First-principles data

tetragonal (P42/nmc) HfO2 with Lu on 6.25% of the cation sites and compensating vacancies on 1.56% of the O sites, clamped to the polar phase's (111) plane at +2% biaxial strain, in its own lowest orientation, one quasi-random Hf30Lu2O63 cell | r²SCAN+rVV10 (remark: the tetragonal cell is distorted, and is tetragonal only on average) | mean net Bader charge of Lu: 2.24 e | mean net Bader charge of Hf: 2.73 e | mean net Bader charge of O: -1.37 e